Simulation summary

rev-vdW-DF2 run on AbA-BcB-CaC-AbA stacked 4-layer WS2, sites labeled bottom to top, uppercase for anions, carriers induced equally by top and bottom gates, Fermi-Dirac occupations at 300 K, frozen geometry, potential in the vacuum above minus that below, each extrapolated to midway between the highest and lowest atoms (remark: the same calculation in r2SCAN+rVV10 missed its lab check) finished: potential step at an electron density of 3×10¹³ cm⁻² = -28.3 mV
rev-vdW-DF2 with spin-orbit coupling run on 3-layer WSe2 slab with the stacking sequence AbA BcB CaC, sites labeled bottom to top, uppercase for anions, carriers induced equally by top and bottom gates, Fermi-Dirac occupations at 300 K, frozen geometry, potential in the vacuum above minus that below, each extrapolated to midway between the highest and lowest atoms (remark: the same calculation in r2SCAN+rVV10 missed its lab check) finished: potential step at an electron density of 3×10¹³ cm⁻² = -29.5 mV
DFT-LDA run on a 3-layer stack of H-MoTe2 in AbA CaC AbA stacking, sites lettered from the bottom, anions in capitals, doped by two symmetric gates, carriers at 300 K, atoms held fixed, steps are vacuum above minus below, each extrapolated to the plane midway between the outermost atoms (remark: the same calculation in r2SCAN+rVV10 missed its lab check) finished: potential step at an electron density of 3×10¹³ cm⁻² = 0.0 mV
DFT-LDA run on AbA-BcB-CaC-AbA stacked 4-layer MoS2, sites labeled bottom to top, uppercase for anions, carriers induced equally by top and bottom gates, Fermi-Dirac occupations at 300 K, frozen geometry, potential in the vacuum above minus that below, each extrapolated to midway between the highest and lowest atoms (remark: the same calculation in r2SCAN+rVV10 missed its lab check) finished: potential step at an electron density of 3×10¹³ cm⁻² = -80.7 mV
rev-vdW-DF2 run on 3-layer stack of InSe in AbbA CaaC AbbA stacking, sites labeled bottom to top, uppercase for anions, carriers induced equally by top and bottom gates, Fermi-Dirac occupations at 300 K, frozen geometry, potential in the vacuum above minus that below, each extrapolated to midway between the highest and lowest atoms (remark: the same calculation in r2SCAN+rVV10 missed its lab check) finished: potential step at an electron density of 3×10¹³ cm⁻² = 0.1 mV
r2SCAN+rVV10 run on H-stacked MoSe2-on-WSe2 bilayer in metal-over-metal (AbA CbC) registry, sites lettered from the bottom, anions in capitals, strained to a common lattice, doped by two symmetric gates, carriers at 300 K, atoms held fixed, steps are vacuum above minus below, each extrapolated to the plane midway between the outermost atoms (remark: this method missed its lab check) finished: potential step at an electron density of 3×10¹³ cm⁻² = -233.1 mV
r2SCAN+rVV10 run on bilayer GaSe (parallel, AbbA BccB stacking), sites labeled bottom to top, uppercase for anions, carriers induced equally by top and bottom gates, Fermi-Dirac occupations at 300 K, frozen geometry, potential in the vacuum above minus that below, each extrapolated to midway between the highest and lowest atoms (remark: this method missed its lab check) finished: potential step at an electron density of 3×10¹³ cm⁻² = 0.4 mV